{"formula": "triclinic YZr4O9", "sg": "P1, triclinic", "xc": "GW (G₀W₀@r²SCAN)", "theoretical lowest direct bandgap [eV]": 1.09, "theoretical Eg (with SOC) [eV]": 0.98, "energy separation between the spin-up and spin-down valence band maxima [eV]": 4.56}
{"formula": "Ta5Nb6Au", "sg": "Immm", "case": "197Au Mössbauer spectrum", "xc": "r2SCAN meta-GGA", "electric quadrupole splitting at the gold nucleus [mm/s]": -0.30, "electric field gradient Vzz at Au [×10²¹ V/m²]": -2.51, "gold electric field gradient (EFG) asymmetry parameter": 0.94}
{"formula": "tetragonal Ba2TiO3F", "sg": "P4/nmm, tetragonal", "xc": "r²SCAN+U shifted to the HSE06 gap", "RI (long-wavelength limit)": 1.98, "high-frequency dielectric constant": 3.93, "refractive index n (λ = 589 nm)": 2.13, "optical anisotropy Δn in the long-wavelength limit": 0.010, "Δn at 589 nm": 0.101, "direct optical absorption onset E_onset at 1 μm⁻¹ [eV]": 2.16}
{"formula": "orthorhombic Ni4PtGa", "sg": "Imma, orthorhombic", "xc": "r²SCAN with spin–orbit coupling", "anisotropy constant K [MJ/m³]": 0.34, "magnetic anisotropy ΔE [meV per magnetic atom]": 0.077, "anisotropy field [T]": 2.3, "κ (magnetic hardness)": 1.77, "upper limit of the energy product [kJ/m³]": 28}
{"formula": "monoclinic AuSbS3", "sg": "P21/c, monoclinic", "case": "recoil-free γ-ray resonance absorption by gold-197", "xc": "r²SCAN+rVV10", "electric quadrupole splitting at the gold nucleus [mm/s]": 1.43, "electric field gradient Vzz at Au [×10²¹ V/m²]": 12.8, "gold electric field gradient (EFG) asymmetry parameter": 0.59}
{"formula": "monoclinic La2PtSi2", "sg": "C2/m, monoclinic", "xc": "r2SCAN meta-GGA", "electric field gradient Vzz at Pt [×10²¹ V/m²]": 41.9, "platinum electric field gradient (EFG) asymmetry parameter": 0.21}
{"formula": "tetragonal BaMg2AuGe", "sg": "I4mm, tetragonal", "xc": "r2SCAN meta-GGA", "energy of the lowest-lying plasmon [eV]": 9.58}
{"formula": "monoclinic Bi3AsS3", "sg": "P21/m, monoclinic", "xc": "r²SCAN with spin–orbit coupling", "remark": "The undoped crystal's own electrons and holes change the coefficient by 10 μV/K or more up to 10¹⁹ per cm³ at 300 K, up to 10²⁰ at 600 K and up to 10²⁰ at 900 K, and the second set's often at heavier doping and lower temperature too. Those values hang on the gap, and on giving electrons and holes the same relaxation time. r2SCAN usually makes a gap too narrow. HSE06 gives these bands a gap of 0.05 eV", "S (undoped, 900 K) [uV/K]": 7}
{"formula": "cubic Mn2RuGe", "sg": "F-43m, cubic", "xc": "r²SCAN with spin–orbit coupling", "μ_orb of Ru (spins ∥ [1 −1 1]) [μ_B]": -0.012, "μ_orb of Ge (spins ∥ [1 −1 1]) [μ_B]": -0.002, "μ_orb of Ru (spins ∥ [110]) [μ_B]": 0.010, "μ_orb of Ge (spins ∥ [110]) [μ_B]": 0.002}
{"formula": "monoclinic BaAgAuGeSe4", "sg": "C2, monoclinic", "xc": "r²SCAN+rVV10", "one-dimensional rms displacement of Ag atoms at 0 K [Å]": 0.055, "one-dimensional rms displacement of Ba atoms at 0 K [Å]": 0.045, "one-dimensional rms displacement of Au atoms at 0 K [Å]": 0.043, "one-dimensional rms displacement of Ge atoms at 0 K [Å]": 0.043, "one-dimensional rms displacement of Se atoms at 0 K [Å]": 0.047}
{"formula": "ferroelectric orthorhombic hafnia", "case": "substitutional manganese impurity at the hafnium site", "xc": "r²SCAN with HSE06 band edges", "remark": "further charges may be stable", "spectral width of the emission at room temperature (h⁺ capture, initial q = -2) [eV]": 0.68}
{"formula": "NiFeNbO4F2", "sg": "Pm", "xc": "r2SCAN meta-GGA", "Weiss constant θ [K]": -374}